First-principles data

| Compound | Space group | System | measured | Functional | Remark | Result |
|---|---|---|---|---|---|---|
| lithium titanium fluoride Li3TiF6 | C2/c | (010)-oriented surface, 3 Li termination above Li6F12, from the bulk band edges | - | r2SCAN+U | - | ionization energy 4.49 eV |
| lutetium niobium oxide LuNbO4 | P2/c | Nb self-interstitial | - | DD-RSH-CAM | - | (2+/+) CTL above the VBM 3.84 eV; (2+/+) CTL below the CBM 2.18 eV; (+/0) CTL above the VBM 4.29 eV; (+/0) CTL below the CBM 1.72 eV; (0/−) CTL above the VBM 4.93 eV; (0/−) CTL below the CBM 1.08 eV |
| ZnWO4 | C2/c | (010) surface, ending in 2 O over Zn, from the bulk band edges | - | r2SCAN+rVV10 | - | ionization energy 7.90 eV |
| manganese ruthenium telluride Mn2RuTe6 | P-31m | - | - | r2SCAN+rVV10 | - | exfoliation energy normalised by in-plane area 23.7 meV/Å^2; exfoliation energy 105 meV per atom; E_exf (unrelaxed layer) 34.4 meV/Å^2; exfoliation energy for a more favorable stacking order 24.5 meV/Å^2; monolayer density of states at the Fermi level 0.38 per eV per atom |
| ordered Mg0.5Cd0.5Te | Pmn2_1 | Cd self-interstitial | - | r2SCAN+rVV10 with HSE06 band edges | further charges may be stable | number of singly occupied orbitals in the +2 charge state 0.00; number of singly occupied orbitals in the +1 charge state 1; number of singly occupied orbitals in the 0 charge state 0.00 |
| scheelite HfGeO4 | - | Al substituting for Ge | - | hybrid DFT (HSE06) | - | FWHM at 300 K of the luminescence from electron capture by a centre of charge 0 0.74 eV |
| NbSbF10 | P-1 | neutral Nb vacancy, μ_Nb at the Nb-rich limit | - | r2SCAN+rVV10 | - | formation enthalpy 20.86 eV |
| intermetallic MnNi3Al2 | P-3m1 | (0001)-oriented surface, half a layer of Ni termination above Al | - | DFT (r2SCAN) | - | E_vac − EF 4.13 eV |
| YOF | Pnma | (101)-oriented surface, F termination above F | - | DFT (r2SCAN) | - | specific surface energy 0.93 J/m² |
| scandium cobalt phosphide ScCoP | Pnma | (101)-oriented surface, ScP termination above Sc | - | DFT (r2SCAN) | - | on-site magnetic moment μ of the outermost Co atoms 0.71 μB |
| Cu2HgSnSeS3 | Cm | - | - | r2SCAN with HSE06 band edges | - | p-type pinning energy E_pin(p) − E_VBM 0.18 eV; n-type doping limit below the CBM -0.16 eV |
| barium silver nitride Ba8AgN2 | C2/m | (010)-oriented surface, 2 Ba termination above Ba4AgN2 | - | r2SCAN+rVV10 | - | specific surface energy 0.25 J/m² |
| barium ruthenium rhodium germanide BaRuRhGe2 | I-4m2 | (101)-oriented surface, Ge termination above Ru | - | DFT (r2SCAN) | - | E_vac − EF 4.30 eV |
| lithium oxide Li2O2 | C2/m | (110)-oriented surface, Li termination above O, from the bulk band edges | - | hybrid DFT (HSE06) | - | E_vac − E_CBM 0.49 eV |
| CdIn2GeAs4 | I-42m | self-trapped hole (STH) | - | r2SCAN+rVV10 | no self-trapped carrier was found | E_trap 0.00 eV |
| GaP0.75As0.25 | P6_3mc | random-alloy phase | GaP0.75As0.25 (alloy, F-43m): band gap 2.12 eV (300 K, indirect, single-crystal epitaxial film, optical measurement) | hybrid DFT (HSE06) | - | computed E_gap 1.96 eV |
| cesium bismuth molybdenum oxide Cs5BiMo4O16 | C2/c | N substituting for O, at (0.19, 0.37, 0.26), Wyckoff 8f | - | hybrid DFT (HSE06) | - | (0/−) CTL above the VBM 1.74 eV; (0/−) CTL below the CBM 3.13 eV |
| YMg0.233Au0.767 | Pm-3m | random alloy | - | DFT (r2SCAN) | - | alloy mixing energy E_mix -7.7 meV per atom; regular solution parameter Ω -0.086 eV per shared site; ρ_calc 8.55 g/cc; excess volume over the linear Vegard interpolation between end members -1.0 % |
| triclinic Ag2Mo2O7 | - | (010)-oriented surface, O termination above O and Ag, from the bulk band edges | - | hybrid DFT (HSE06) | - | ionization energy 8.05 eV |
| orthorhombic MnCoSi | - | neutral Co vacancy, μ_Co at the Co-rich limit | - | DFT (r2SCAN) | - | formation enthalpy 1.81 eV |
| BaZnTe2O7 | Ama2 | (010)-oriented surface, Ba termination above 2 O, from the bulk band edges | - | DFT (r2SCAN) | - | E_vac − E_CBM 2.54 eV |
| cubic ZnS | - | complex formed by Cl substituting for S and Na substituting for Zn | - | hybrid DFT (HSE06) | - | pair binding energy (energy cost of separating the pair) for Fermi level at the valence band maximum 0.92 eV; pair binding energy (energy cost of separating the pair) for Fermi level in the middle of the gap 0.92 eV; pair binding energy (energy cost of separating the pair) for Fermi level at the conduction band minimum 0.92 eV; pair binding energy (energy cost of separating the pair) for neutral pair from neutral constituents 4.29 eV |
| pyrite-type FeSe2 | - | O substituting for Se | - | r2SCAN with HSE06 band edges | - | number of singly occupied orbitals in the +2 charge state 2; number of singly occupied orbitals in the 0 charge state 0.00 |
| AlPO4-31 | R-3 | (10-10)-oriented surface, O (out of 4 O) termination above AlPO, O, 3 O (out of 4 O) and AlPO3, from the bulk band edges | - | DFT (r2SCAN) | - | ionization energy 10.44 eV |
| inverse spinel Mg2SnO4 | Imma | neutral O vacancy, site 8h at 0 0.02 0.24, O-rich | - | DFT (r2SCAN) | - | unrelaxed E_form 5.74 eV; net magnetic moment change Δμ 0.0 μB |
| CuCdGaS3 | Cm | Cd on Cu's site, in the growth that favours it most | - | r2SCAN with HSE06 band edges | - | defect formation enthalpy with the Fermi energy at midgap 0.15 eV |
| zinc-blende GaP | F-43m | P vacancy | - | DD-RSH-CAM | further charges may be stable | emission bandwidth at 300 K for hole capture by a center of charge 0 0.33 eV |
| FeB-type EuCu | - | (001)-oriented surface, Eu termination above Cu | - | DFT (r2SCAN) | - | specific surface energy 0.81 J/m² |
| strontium zinc germanide SrZn2Ge2 | I4/mmm | (101)-oriented surface, half a layer of Sr termination above Zn | - | DFT (r2SCAN) | - | specific surface energy 0.83 J/m² |
| titanium sulfide TiS2 | P6_3mc | - | - | r2SCAN+rVV10 | - | monolayer thickness t (top to bottom atomic plane) 2.81 Å; monolayer strain on release from the crystal 0.0 %; layer-to-layer distance in the crystal 5.85 Å; shortest distance between atoms in adjacent layers 3.62 Å |
| platinum sulfide PtS | P4_2/m | single Pt ↔ S site swap, charge: 0 | - | DFT (r2SCAN) | - | energy required to interchange two atoms on nearby lattice sites 3.76 eV |
| Ag2SO3 | P21/c | (001) surface, ending in O over Ag | - | DFT (r2SCAN) | - | shift of the outer O atoms toward the vacuum, relative to the slab midplane 0.13 Å |